Calculated properties

## ZrIn2Ga (I4/mmm)
r²SCAN results
electronic DOS in a window of about ±0.2 eV centered on the Fermi energy: 0.277 states/eV per atom
Fermi velocity averaged over the Fermi surface: 7.928 10⁵ m/s

## La8PtAu2 (C2/m), (110)-oriented surface, 15.0 Å thick
r²SCAN results
electronic DOS in a window of about ±0.2 eV centered on the Fermi energy: 1.170 states/eV per atom

## Sc2Ag3 (I4/mmm), (110) surface, 4.9 Å film
GGA-PBEsol results
electronic DOS in a window of about ±0.2 eV centered on the Fermi energy: 0.924 states/eV per atom

## CaPd2GaGe (P4/nmm), (100)-oriented surface, 8.3 Å thick
GGA-PBEsol results
electronic DOS in a window of about ±0.2 eV centered on the Fermi energy: 0.547 states/eV per atom

## Cs2TcBr4I2 (I4/mmm), (100)-oriented surface, 15.5 Å thick
r²SCAN results
electronic DOS in a window of about ±0.2 eV centered on the Fermi energy: 1.541 states/eV per atom

## Mg2Ge (P-62m), (10-10)-oriented surface, 12.3 Å thick
r2SCAN+SOC results
electronic DOS in a window of about ±0.2 eV centered on the Fermi energy: 0.218 states/eV per atom

## TiTa6Nb2 (P-3m1), (11-20) surface, 9.2 Å film
r²SCAN results
remark: doubtful
electronic DOS in a window of about ±0.2 eV centered on the Fermi energy: 1.358 states/eV per atom

## FeNi2 (Cmcm), (001)-oriented surface, 8.7 Å thick
r²SCAN results
electronic DOS in a window of about ±0.2 eV centered on the Fermi energy: 0.634 states/eV per atom
spin polarization near EF: -56.75 %
largest local magnetic moment (spin contribution): 3.315 Bohr magnetons

## TiTaMo4 (Cmmm), (010)-oriented surface, 19.1 Å thick
EV93 results
electronic DOS in a window of about ±0.2 eV centered on the Fermi energy: 1.054 states/eV per atom

## SrAu4ZnIn (I-4m2), (100)-oriented surface, 7.1 Å thick
r²SCAN results
remark: doubtful
electronic DOS in a window of about ±0.2 eV centered on the Fermi energy: 0.285 states/eV per atom

## PtAu3 (Pmmm), (110)-oriented surface, 9.3 Å thick
TM results
electronic DOS in a window of about ±0.2 eV centered on the Fermi energy: 0.434 states/eV per atom

## La2NiCuGe2 (P-6m2), (11-20)-oriented surface, 4.2 Å thick
HISS+SOC results
electronic DOS in a window of about ±0.2 eV centered on the Fermi energy: 0.359 states/eV per atom